{"compound": "TiSi", "space_group": "Pnma, no. 62", "system": "phosphorus at an interstitial site (Pᵢ)", "method": "r2SCAN meta-GGA", "remark": "not checked against measurements", "defect formation energy relative to the lowest-energy P site at the Ti-rich limit where a native defect becomes spontaneous [eV]": 5.63, "defect formation energy relative to the lowest-energy P site at the Si-rich limit where a native defect becomes spontaneous [eV]": 2.15, "formation energy relative to the most stable P site, at the midpoint of the chemical potential range [eV]": 3.88}
{"compound": "gaseous SiMeCl2⁺", "system": "singlet, cation of: dichloro(methyl)silicon", "method": "ωB97X-D3(BJ)", "zero point energy (ZPE) [eV]": 1.107, "harmonic frequency of the softest vibrational mode [cm^-1]": 20, "maximum harmonic vibrational wavenumber [cm^-1]": 3178}
{"compound": "MoO₂Cl₂ on Ge(100)-(2×1) with each dimer atom capped by a single Cl", "system": "intact molecule, surface coverage 0.78 nm^-2", "method": "r2SCAN+rVV10", "smallest interatomic distance between non-bonded adsorbate Mo and surface Cl atoms [Å]": 3.43, "largest-magnitude change in Mo-O bond length on adsorption (signed) [Å]": 0.021, "largest-magnitude change in Mo-Cl bond length on adsorption (signed) [Å]": -0.008}
{"compound": "monoclinic HfO₂", "space_group": "P2₁/c, no. 14", "system": "hydrogen at an interstitial site neighboring nitrogen at an interstitial site (Hᵢ–Nᵢ), net magnetization 1 μB (q = +1), 0 μB (q = 0), metastable geometry for q = +1", "method": "r2SCAN + one-dimensional multiphonon theory with HSE06 coupling", "remark": "one charge is never the lowest (negative U); the host also self-traps holes; from an extrapolated curve; such values missed their lab check badly, and real capture can be far faster", "σp (direct multiphonon, 300 K, q = 0) [cm²]": 6.1e-16}
{"compound": "the reaction CH3CH2CH3* → CH3CH2CH2* + H* on Al/Co-terminated CoAl(110)", "method": "RPBE//rev-vdW-DF2", "remark": "not checked against measurements", "ΔEr (each adsorbed species calculated separately) [eV]": 0.09}
{"compound": "clean W(110) single-crystal surface", "system": "ordered monolayer of the phosphonic acid C12H27O3P (R-PO(OH)2 → RPO3H* + ½ H2, R = dodecyl), areal density 4.04 nm⁻², 2-molecule supercell", "method": "r2SCAN+rVV10 on rev-vdW-DF2 geometries", "remark": "this kind of calculation missed its lab check; such changes were mostly too negative", "work function change upon coating [eV]": -2.99}
{"compound": "a-InGaZnO₄ cooled at a rate of 3 × 10¹² K/s", "system": "Ga atom (bonded to 4 O; 2.82 Å from the defect) at an O vacancy holding two H (charge 0; as two H on metals; the missing O was bonded to 2 In, 1 Ga and 1 Zn; nearest metals Ga at 1.7 Å, Zn at 2.0 Å, In at 2.2 Å, In at 2.6 Å and Zn at 3.3 Å)", "method": "r2SCAN meta-GGA", "remark": "such values missed their lab check; a learned potential made the glass", "⁷¹Ga quadrupole coupling constant (C_Q) [MHz]": -16.8, "quadrupolar asymmetry parameter ηQ": 0.88}
{"compound": "SiO₂ film on the Si(001) substrate in model 2", "system": "Si atom (bonded to 3 O at 1.64 to 1.65 Å and 1 Si at 2.49 Å; 1.4 Å from the defect's centre; 4.1 Å into the amorphous SiO2 from the interface) at an O vacancy (charge 0; 5.2 Å into the amorphous SiO2 from the interface) in a stack", "method": "r2SCAN ΔSCF on HSE06 geometries", "remark": "atoms' shifts narrowly missed their lab check; one small model of the interface; the frozen core made Si's shifts 12% too large in test molecules; includes this model's interface dipole", "Si 2p core-level shift relative to the mean binding energy inside defect-free Si [eV]": 3.61}
{"compound": "oxygen vacancy with incorporated fluorine near the interface of amorphous SiO₂ on amorphous InGaZnO₄, model 2", "system": "at a depth of 5.7 Å in amorphous SiO₂ from interface 2", "method": "HSE06 hybrid DFT", "remark": "one site in one model", "spin-only total magnetic moment of the supercell, charge state -1 [Bohr magnetons]": 0.00, "shortest bond length of the F atom, to Si, charge state -1 [Å]": 1.573, "partial charge of the fluorine atom from intrinsic atomic orbitals, charge state -1 [e]": -0.54}
{"compound": "second intermediate in the aqueous cleavage of the Sn-O bond of Sn(OH)3-OZn(OH)(H2O)2 (a cluster model of an oxide of In, Ga, Zn or Sn, such as IGZO or ITO) by HF", "system": "3 further explicit waters, etchant at 1 mol/L, a path on which the metal first binds the new group; at this point: with the bond whole and a new group other than water on the metal", "method": "B3LYP-D4/C-PCM", "Sn–O distance to the leaving group [Å]": 2.404, "internuclear separation R(Sn–F) of the new bond [Å]": 2.016, "angle between the newly formed bond and the leaving-group bond [deg]": 179}
{"compound": "bare m-ZrO₂(-111)", "system": "etch step CF3I(g) → CF3 (on 1 O and 1 Zr) + I (on 2 Zr) (CF3I breaking its C-I bond), 1.33 nm² surface cell", "method": "r2SCAN+rVV10", "calculated band gap of the thin slab before the reaction step, including surface states [eV]": 4.16, "calculated thin-slab band gap including surface states at the transition state [eV]": 2.05, "calculated thin-slab band gap including surface states with the products adsorbed [eV]": 3.15}
{"compound": "reaction Al(hfac)I* → AlI* + hfac* on Al-terminated θ-CuAl2(001)", "system": "hfac: hexafluoroacetylacetonate", "method": "optB88-vdW//rev-vdW-DF2", "remark": "the same calculation in rev-vdW-DF2 missed its lab check; the saddle has no imaginary mode on a rigid slab", "reaction barrier measured from the adsorbed reactant [eV]": 0.77}
{"compound": "SiI₂OC(CH₃)(CHC(CH₃)(O)) on the Si-terminated CoSi₂(111) surface", "method": "rev-vdW-DF2", "d_min(O–Si), adsorbate O to surface Si [Å]": 1.73, "d_min(C–Co), adsorbate C to surface Co [Å]": 2.27, "d_min(C–Si), adsorbate C to surface Si [Å]": 1.94, "d_min(Si–Co), adsorbate Si to surface Co [Å]": 2.22, "d_min(Si_ads-Si_surf) [Å]": 2.85, "d_min(I–Si), adsorbate I to surface Si [Å]": 2.95}
{"compound": "zinc-blende AlAs", "space_group": "F-43m", "system": "Cu on Al's site, charge -2, no free-carrier scattering, 1e20 defects/cm³", "method": "HSE06 (partly with r2SCAN force constants) + T-matrix and Boltzmann transport", "remark": "the same calculation in r2SCAN missed its lab check on dopants that give free carriers; the defect's scattering is probably a little low", "κ_lat at 300 K with boundary scattering (L = 20 nm) [W/m·K]": 6.80, "κ_lat at 300 K with boundary scattering (L = 100 nm) [W/m·K]": 14.3, "κ_lat at 300 K with boundary scattering (L = 1000 nm) [W/m·K]": 26.7}
{"compound": "4H-SiC", "system": "tungsten at an interstitial site (Wᵢ), 4H polytype, charge +1, spin 1/2, about C3v symmetry, nucleus: Si with 4 C at 1.88 to 1.89 Å, 3.67 Å from the atom with the most spin, mean of 3 alike", "method": "r2SCAN on HSE06 geometries", "net spin within the atom's Voronoi cell [electrons]": 0.006}
{"compound": "TiN(111) covered by 2/3 ML O + 1/3 ML OH, both on the N sites that continue the bulk lattice", "system": "adsorbed atomic Cl, adsorption density 1.08 nm⁻²", "method": "r2SCAN on r2SCAN+rVV10 geometries", "remark": "an idealized termination; a bond of the surface opens", "Φ (with adsorbate) [eV]": 3.96}
{"compound": "gaseous HfF2(NH2)⁻", "system": "singlet, anion of: amidodifluorohafnium", "method": "ωB97X-D3(BJ)", "zero point energy (ZPE) [eV]": 0.701, "harmonic frequency of the softest vibrational mode [cm^-1]": 62, "maximum harmonic vibrational wavenumber [cm^-1]": 3629}
{"compound": "am-In₂O₃", "system": "O atom (bonded to 3 In; to 4 In without the defect; 1.98 Å from the defect) at an O vacancy (charge 0; the missing O was bonded to 4 In; nearest metals In at 1.8 Å, In at 2.2 Å, In at 2.9 Å, In at 3.0 Å and In at 3.1 Å)", "method": "LAK on r2SCAN geometries", "remark": "such values missed their lab check; a learned potential made the glass; it may ionize in a larger cell; includes a lasting rearrangement of the glass", "C_Q(¹⁷O) [MHz]": -3.34}
{"compound": "gas-phase dissociative electron attachment e⁻ + HtBu-amd → (CH3)2CNC(CH3)NHC(CH3)3 + CH3⁻", "system": "parent molecule: N,N'-di-tert-butylacetamidine", "method": "ωB97M-V//ωB97X-D3(BJ)", "remark": "not checked against measurements", "thermodynamic energy threshold E_thr at 0 K [eV]": 3.10}
{"compound": "Br⁺ fragment ion production via e⁻ + SiFBr → SiF + Br⁺ + 2e⁻ in the gas phase", "method": "ωB97M-V//ωB97X-D3(BJ)", "remark": "not checked against measurements", "thermodynamic energy threshold E_thr at 0 K [eV]": 15.64}
{"compound": "zb-GaN:Zn,Zr with Zn on 8.33% and Zr on 8.33% of cation sites", "system": "fully relaxed, single Ga₄₀Zn₄Zr₄N₄₈ SQS", "method": "r2SCAN+rVV10", "mean Bader charge on Ga atoms [e]": 1.65, "mean Bader charge on Zr atoms [e]": 2.28, "mean Bader charge on Zn atoms [e]": 1.09, "mean Bader charge on N atoms [e]": -1.65}
{"compound": "Al3Nb", "space_group": "I4/mmm", "system": "Cl on Al's site, the 4d Al site, D022 structure", "method": "r2SCAN + defect scattering theory", "remark": "not checked against measurements; only the initial slope, as a whole at.% may add far less; may not be converged with the cell's size", "isotropic average of the dilute-limit defect resistivity per at.% [μΩ cm per at.%]": 177, "dilute-limit defect resistivity per at.% for current along a [μΩ cm per at.%]": 121, "out-of-plane (c-axis) residual resistivity per at.%, dilute limit [μΩ cm per at.%]": 288}
{"compound": "SrHfO₃ in the perovskite structure with 1 H_i and 1 Hf-site Ga per 8 f.u.", "system": "most favorable arrangement found, cell and ions relaxed, space group P1, referred to pseudo-cubic axes a ≤ b ≤ c", "method": "DFT-LDA", "remark": "not checked against measurements", "cell length a [Å]": 4.014, "lattice parameter b [Å]": 4.023, "c-axis lattice constant [Å]": 4.034, "V/f.u. [Å³]": 65.13, "average inter-octahedral bond angle at the shared anions [deg]": 156.1, "maximum deviation from 90° of the angles between lattice vectors [deg]": 0.5}
{"compound": "surface decomposition of SiClF₃* to SiF₃* + Cl* on the Si termination of TaSi₂(10-12)", "method": "RPBE//rev-vdW-DF2", "remark": "the reactant is unbound in this method, so this means little", "reaction barrier measured from the adsorbed reactant [eV]": 0.74}
{"compound": "layered hexagonal AlN co-doped with 25 cat% Zn and 25 cat% Si, held flat", "system": "fully relaxed, single Al₂₄Zn₁₂Si₁₂N₄₈ SQS", "method": "HSE06 on r2SCAN+rVV10 geometries", "remark": "not checked against measurements", "valence band offset relative to the wurtzite phase (anion-aligned) [eV]": 0.46, "CBM offset from the wurtzite phase with alignment at the anions [eV]": -0.25}
{"compound": "Si(100)-(2×1) with H-Si-Si-H surface dimers", "system": "reaction Si-H* + Ti(NMe2)4 → Si-Ti(NMe2)3* + HNMe2 (ligand exchange on a hydrogen-ended surface), 1.18 nm² surface cell", "method": "rev-vdW-DF2//r2SCAN+rVV10", "remark": "not checked against measurements; a lower path may exist", "activation energy with respect to the adsorbed reactant [eV]": 0.58, "transition state energy with respect to the isolated reactants [eV]": -0.02, "barrier for the back reaction of the adsorbed products [eV]": 0.23, "energetic span δE, max(Ej − Ei) with state j after state i, desorption included [eV]": 0.58}
{"compound": "a-In-Ga-Zn-O (In:Ga:Zn = 5:1:3) containing an H_i defect", "system": "number of atoms: 168, sample index: 3", "method": "r2SCAN + transition-state theory", "remark": "a learned potential made the glass; the activation energy is too high, to judge by measurements", "log10 diffusion coefficient (cm²/s) of the defect with charge +1 at T = 100 °C": -17.9, "log10 diffusion coefficient (cm²/s) of the defect with charge +1 at T = 200 °C": -14.5, "log10 diffusion coefficient (cm²/s) of the defect with charge +1 at T = 300 °C": -12.3, "log10 diffusion coefficient (cm²/s) of the defect with charge +1 at T = 400 °C": -10.7}
{"compound": "MoO(NH₂)(OH)(ad) → MoO(NH)(OH)(ad) + H(ad) on β-Mo₂N(001) (Mo/N-terminated)", "method": "optB88-vdW//rev-vdW-DF2", "remark": "this method puts whole depositions too far uphill", "ΔEr (each adsorbed species calculated separately) [eV]": 0.11}
{"compound": "β-Si3N4(0001) with 6.0 NH2 and 6.0 NH per nm²", "system": "surface N atom (bonded to 2 H, and to F of the adsorbate; donating an H bond to F, donating an H bond to N; 1.6 Å above the adsorbate-free surface's top heavy atom) beside reacted F2 (split into FH2N (with NH2 from the slab, with no bond to the surface) and F (on Si)), coverage 0.67 per nm²", "method": "HSE06 ΔSCF on r2SCAN+rVV10 geometries", "remark": "its lab check passed, but had no case like this; other products may be lower; less sure, as electrons probably drifted into a level that the hole pulls down", "N 1s XPS binding energy referred to the vacuum level of the surface before adsorption and calibrated to a single measured peak [eV]": 405.38, "N 1s core-level shift with respect to the substrate line [eV]": 4.94}
{"compound": "gas-phase reaction Sr(hfac)2 → Sr(hfac) + hfac", "system": "hfac: hexafluoroacetylacetonato", "method": "ωB97M(2)//PBE0-D3(BJ)", "remark": "not checked against measurements", "bond dissociation enthalpy at 298 K [kJ/mol]": 530.8}
{"compound": "AgNbO₃", "space_group": "P2₁/c, no. 14", "method": "HSE06 on r2SCAN+rVV10 geometries", "calculated VBM–CBM gap [eV]": 3.07, "experiment": "AgNbO3 (perovskite): band gap 2.7 eV (approximate value)"}
{"compound": "gas-phase reaction Y(Me-amd)3 → Y(Me-amd)2 + Me-amd", "system": "Me-amd: N,N'-dimethylacetamidinato", "method": "a collision-limit estimate on r2SCAN-D4//PBE0-D3(BJ)", "remark": "not checked against measurements", "log10 of an upper bound on the high-pressure rate constant in s⁻¹ at 200 °C": -29.4, "log10 of an upper bound on the high-pressure rate constant in s⁻¹ at 300 °C": -20.8, "log10 of an upper bound on the high-pressure rate constant in s⁻¹ at 400 °C": -14.7}